Calculated properties

Within HSE12s, the (100) face of Au₂PdSn in I-4m2 (film thickness 8.2 Å) is found to have a WF of 4.66 eV.
Within vdW-DF3-opt1, NaAgTa₂N₄ in I-4 is found to have an average electron effective mass of 0.72 m0.
The v_Mg⁰ defect (site 3 of 3) in Mg₆VFeO₈ in P4/mmm (32-atom supercell) was studied in r²SCAN, where its net μ_spin per cell equals 12.56 Bohr magnetons and its maximum local spin moment equals 3.591 Bohr magnetons.
MnAlGe in I4mm was studied in GGA-PBEsol, where its Hill-averaged shear modulus GH equals 122.4 GPa, its Young's modulus (Voigt–Reuss–Hill average) equals 294.2 GPa, its second-order elastic constant C11 equals 292.1 GPa, its second-order elastic constant C12 equals 103.0 GPa, its second-order elastic constant C13 equals 106.5 GPa and its second-order elastic constant C33 equals 266.7 GPa.
The V_Al⁰ defect in NbRu₃Al₂ in P4/mmm (24-atom supercell) was studied in r²SCAN, where its mean outward relaxation of the nearest neighbours around the defect equals -0.023 angstrom and its largest displacement magnitude among host-lattice atoms equals 0.063 angstrom.
The (100) surface of Ni5Al3 in Pbam (12.4 Å film) was studied in r²SCAN, where its electronic density of states near the Fermi level (within about 0.2 eV) equals 0.509 states/eV per atom.
Within DFT-LDA, the (110) face of MgScGa in F-43m (film thickness 6.8 Å) (remark: doubtful: it includes the strain energy of another functional's geometry) is found to have an E_surf of 1.23 J/m².
The (110) face of Y₄ScAg₅ in P4/mmm (film thickness 9.9 Å) was studied in HSE, where its electronic density of states near the Fermi level (within about 0.2 eV) equals 0.780 states/eV per atom.
Ca substituting for Mo in gamma-MoC in P-6m2 (1 in 18) was studied in DFT-LDA, where its electronic density of states near the Fermi level (within about 0.4 eV) equals 0.383 states/eV per atom.
LaNiRuGe2 in F222 was studied in AM05, where its electronic density of states near the Fermi level (within about 0.4 eV) equals 0.658 states/eV per atom.
MgZnSSe in Cm was studied in HSE, where its computed Eg equals 3.13 eV.
Zr₂TiVS₈ in P-3m1 was studied in r²SCANh, where its maximum local spin moment equals 1.392 Bohr magnetons.
Within r²SCAN+SOC, the Hf_Sn defect in IrSn in P-3m1 (1-in-18 replacement) is found to have an electronic density of states near the Fermi level (within about 0.4 eV) of 0.449 states/eV per atom.
Within HSE, Ti₂C in I4₁/amd is found to have an electronic density of states near the Fermi level (within about 0.4 eV) of 0.333 states/eV per atom.
The As_Sb defect in ordered AlP₀.₅Sb₀.₅ in I-42d (1-in-16 replacement) was studied in HSE, where its lattice parameter a equals 5.807 angstrom, its c lattice constant equals 11.53 angstrom, its mean distance between the dopant and its 4 nearest neighbours equals 2.500 angstrom and its lattice volume change on a per-atom basis equals -0.740 %.
The Ta_Ga⁰ defect in Hf₃Ta₂Ga₃ in P-31m (48-atom supercell) was studied in r²SCAN, where its mean outward relaxation of the nearest neighbours around the defect equals 0.007 angstrom and its largest displacement magnitude among host-lattice atoms equals 0.257 angstrom.
Within r²SCAN, the (110) face of fluorite-type FeSi₂ (film thickness 3.8 Å) is found to have a computed Eg of 0.00 eV. In the lab, bulk FeSi2 (β, Cmce) shows a band gap of 0.87 eV (pseudo-direct, approximate).
Within GGA-PBEsol, a neutral N vacancy (site 2 of 6) in Cr3HfTi2N6 in P3m1 (48-atom cell) is found to have an electronic density of states near the Fermi level (within about 0.4 eV) of 0.505 states/eV per atom, a spin polarization near the Fermi level of 17.06 %, a net μ_spin per cell of 23.99 Bohr magnetons and a maximum local spin moment of 2.132 Bohr magnetons.
The (10-10) face of Hf₂CuZn₆ in P-3m1 (film thickness 9.2 Å) was studied in HSE12s, where its WF equals 3.90 eV.
Within PET-MAD-S 1.6 (machine-learned potential), LuSi in P2₁/m is found to have a Hill-averaged shear modulus GH of 67.59 GPa, a Young's modulus (Voigt–Reuss–Hill average) of 162.9 GPa, a Poisson's ratio (Hill) of 0.205, a polycrystalline longitudinal sound velocity of 4.612 km/s, a transverse elastic wave velocity in the polycrystal of 2.810 km/s and a Debye characteristic temperature from elastic data of 342.2 K.
The Oᵢ⁰ defect in Ba₂BiTaO₆ in R-3 (40-atom supercell, referenced to the pure elements) was studied in r²SCAN, where its formation energy E_f equals 0.75 eV.
Within PBEsol+SOC, a (110) film of NiAl₅ (≈8 Å thick, Al → Co substitution at the outermost Al sites) is found to have a computed Eg of 0.00 eV.
Within GAM, Sr3Pd8Au in C2/m is found to have an electronic density of states near the Fermi level (within about 0.4 eV) of 0.629 states/eV per atom.
Within GGA-PBEsol, the (001) face of Au₅Zn₂Al₂ in C2/m (film thickness 15.5 Å) (remark: doubtful: the cells may differ in a second way, such as a distortion that only some of them made, so their differences needn't come from the stated change) is found to have an E_surf of 0.81 J/m².
Within GGA-PBEsol, Zr2VGe6 in C222 is found to have a volume of 16.5 Å³ per atom.
BaPdIn in C2/m was studied in MS1, where its electronic density of states near the Fermi level (within about 0.2 eV) equals 0.651 states/eV per atom.
The Rh_Mg defect in wurtzite MgTe in P6₃mc (1-in-18 replacement) was studied in DSH, where its computed largest gap near EF equals 2.861 eV, its computed energy gap between occupied and unoccupied states equals 2.861 eV, its net μ_spin per cell equals 3 Bohr magnetons and its maximum local spin moment equals 2.040 Bohr magnetons. In experiments on undoped MgTe (β, wurtzite, P63mc), the band gap is 3.49 eV (direct).
Within SevenNet-0 (machine-learned potential), the Oᵢ⁰ defect in BaHBr₂ in P2/m (32-atom supercell, referenced to the pure elements) is found to have a formation energy E_f of -2.88 eV.
The V_Pd⁰ defect in Ta₂PdSe₆ in C2/m (45-atom supercell) was studied in r²SCAN-L, where its electronic density of states near the Fermi level (within about 0.4 eV) equals 0.269 states/eV per atom.
Nb substituting for Hf in HfTi5N5 in C2/m (1 in 4) was studied in r²SCAN+SOC (remark: doubtful: it includes the strain energy of another functional's geometry), where its ΔE_sub equals 1.30 eV.
The (010) face of Hf₂ZrCoCu₂Al₃ in Amm2 (film thickness 11.1 Å) was studied in HSE12s, where its WF equals 3.47 eV.
Within optB88-vdW, the (111) surface of CoPt3 in Pm-3m (6.6 Å film) is found to have a net magnetic moment μ of 0.75 μB per atom.